{"compound": "NbN metal gate on 1.4 nm of HfO2 over a 0.87 nm SiO2 interfacial layer (3 N introduced into the oxygen plane, 4 Hf into the contact plane, 1 B into the second plane)", "method": "DFT (PBEsol)", "work of separation [J/m²]": 7.99}
{"compound": "B-type CoSi2/Si (doping 3 × 10²⁰ cm⁻³)", "method": "DFT (PBEsol)", "work of separation [J/m²]": 3.16, "Fermi level's depth in the slab's own bands [eV]": 0.00}
{"compound": "HfN electrode on 1.8-nm-thick HfO2 and 0.7-nm-thick SiO2 with 1 Al and 1 Sc atoms in the capping plane plus 3 oxygen-plane and 4 contact-plane vacancies", "method": "PBEsol rigid separation", "work of separation [J/m²]": 7.58}
{"compound": "Σ5(100) twist GB in Cu with co-segregated Ti and Zr", "method": "VASP (PBEsol)", "work of separation [J/m²]": 3.17, "segregation energy [eV per solute]": -0.870}
{"compound": "Σ5(210) grain boundary of gold doped with two calcium atoms", "method": "Our DFT code (PBE)", "work of separation [J/m²]": 1.75, "segregation energy [eV per solute]": -0.740, "boundary expansion [Å]": 1.74}
{"compound": "SiO2(0.7 nm)/HfO2(2.2 nm)/TiN structure whose capping, contact and second planes respectively contain 1 Sc, 4 W and 2 O atoms", "method": "DFT (PBEsol)", "work of separation [J/m²]": 4.46}
{"compound": "TiC gate on 2.1 nm HfO2 over a 0.5 nm SiO2 interlayer (3 O-plane and 4 contact-plane sites vacant, 1 O incorporated in the second plane)", "method": "DFT (PBEsol)", "work of separation [J/m²]": 9.39}
{"compound": "Sc3Si5 on Si, Ca first, 2/3 Ga in plane 2, doped to 3 × 10²⁰ cm⁻³", "method": "DFT (PBEsol)", "work of separation [J/m²]": 2.26, "Fermi level's depth in the slab's own bands [eV]": 0.00}
{"compound": "Σ5(210) grain boundary in iridium with co-segregated beryllium and zirconium", "method": "DFT (PBE)", "work of separation [J/m²]": 4.88, "segregation energy [eV per solute]": -1.50, "embrittling potency [eV per solute]": -0.260, "segregation energy of the least bound solute [eV]": -1.68}
{"compound": "MoC/HfO2 (1.8 nm)/SiO2 (0.4 nm) with 2 Al in the cap plane and 2 N in the oxygen plane", "method": "DFT (PBEsol)", "work of separation [J/m²]": 7.27}
{"compound": "type-A NiSi2/Si interface with 2/3 ML of B in plane 0 and a doping concentration of 3 × 10²⁰ cm⁻³", "method": "Our DFT code (PBE)", "work of separation [J/m²]": 2.43, "Fermi level's depth in the slab's own bands [eV]": 0.00, "log10 of the n-type contact resistivity [Ω cm²]": -8.86, "log10 of the p-type contact resistivity [Ω cm²]": -9.08}
{"compound": "Σ5(210) grain boundary in copper with co-segregated oxygen and yttrium", "method": "Our DFT code (PBE)", "work of separation [J/m²]": 1.49, "segregation energy [eV per solute]": -2.48, "boundary expansion [Å]": 1.38}